Computed values

A neutral Te-on-Cl antisite in a sheet of SbTeCl (36-atom cell) was studied in HSE06+D3(BJ), where its theoretical widest gap near the Fermi level equals 1.361 eV, its net spin moment of the cell equals 1 μB and its largest spin moment on one atom equals 0.232 μB.
Within DFT-HSE06, a neutral iodine antisite on the magnesium site (site 1 of 2) in Mg2AgO6I in R3 (periodic cell with 40 atoms) is found to have a theoretical widest gap near the Fermi level of 1.741 eV, a theoretical gap between filled and empty levels of 1.186 eV, a net spin moment of the cell of 1 μB and a largest spin moment on one atom of 0.252 μB.
Hafnium on the antimony site in chalcostibite copper antimony disulphide in Pnma (sublattice concentration 1/8) was studied in DFT-r2SCAN, where its theoretical widest gap near the Fermi level equals 0.386 eV and its theoretical gap between filled and empty levels equals 0.000 eV. As measured, undoped CuSbS2 (Pnma) has a band gap of 1.5 eV.
Arsenic on the nitrogen site (site 8 of 8) in ScIn3Ga4N8 in Pm (sublattice concentration 1/16) was studied in DFT (LDA), where its theoretical widest gap near the Fermi level equals 0.487 eV and its theoretical gap between filled and empty levels equals 0.487 eV.
Within DFT-r2SCAN, the neutral gallium vacancy in Ba2GaSnP in P-1 (periodic cell with 30 atoms) is found to have a theoretical widest gap near the Fermi level of 0.210 eV and a theoretical gap between filled and empty levels of 0.000 eV.
Te substituting for Se in Ag2HgSnS2Se2 in C2 (1 in 8) was studied in DFT-HSE06, where its theoretical widest gap near the Fermi level equals 0.607 eV and its theoretical gap between filled and empty levels equals 0.607 eV.
Nickel on the arsenic site in BiAsSe3 in R3m (sublattice concentration 1/7) was studied in PBE0 (remark: doubtful: the moment doesn't fit the electron count, so bands are partly filled on this k-mesh), where its theoretical widest gap near the Fermi level equals 1.206 eV, its theoretical gap between filled and empty levels equals 0.000 eV, its net spin moment of the cell equals 1.5 μB and its largest spin moment on one atom equals 1.480 μB.
Within MS1, Li4OsH6 in R-3c is found to have a theoretical widest gap near the Fermi level of 2.983 eV and a theoretical gap between filled and empty levels of 2.983 eV.
Cd2Zn5S7 in R3m was studied in DFT-HSE06, where its theoretical widest gap near the Fermi level equals 2.582 eV and its theoretical gap between filled and empty levels equals 2.582 eV.
A neutral copper interstitial defect in CdHg2S3 in C2 (periodic cell with 24 atoms) was studied in DFT (LDA), where its theoretical widest gap near the Fermi level equals 0.476 eV and its theoretical gap between filled and empty levels equals 0.000 eV.
Within DFT-HSE06, a neutral Li interstitial in In4AlP4Sb in Imm2 (30-atom cell) is found to have a theoretical widest gap near the Fermi level of 1.046 eV and a theoretical gap between filled and empty levels of 0.000 eV.
A neutral hydrogen interstitial defect in RbLiPdF6 in P312 (periodic cell with 27 atoms) was studied in HSE12s, where its theoretical widest gap near the Fermi level equals 3.642 eV, its theoretical gap between filled and empty levels equals 3.642 eV, its net spin moment of the cell equals 1 μB and its largest spin moment on one atom equals 0.676 μB.
Fluorine on the oxygen site (next to 2 Mn and 1 Pd) in a sheet of MnPdO4 (sublattice concentration 1/24) was studied in DFT-HSE06 (remark: not the ground state), where its theoretical widest gap near the Fermi level equals 2.351 eV, its theoretical gap between filled and empty levels equals 2.351 eV, its net spin moment of the cell equals 17 μB and its largest spin moment on one atom equals 2.824 μB.
A substitutional chromium impurity (site 1 of 2) in germanium in P43212 (sublattice concentration 1/48) was studied in HISS, where its theoretical widest gap near the Fermi level equals 0.449 eV, its theoretical gap between filled and empty levels equals 0.449 eV, its net spin moment of the cell equals 2 μB and its largest spin moment on one atom equals 3.609 μB.
Within DD-RSH-CAM, a neutral sulfur self-interstitial in Ga2SSe2 in I41md (periodic cell with 50 atoms) is found to have a theoretical widest gap near the Fermi level of 3.510 eV and a theoretical gap between filled and empty levels of 3.510 eV.
Niobium on the zirconium site (6-fold site) in Zr3Ge2SiN8 in Imm2 (sublattice concentration 1/6) was studied in DFT-HSE06 (remark: doubtful), where its theoretical widest gap near the Fermi level equals 1.201 eV.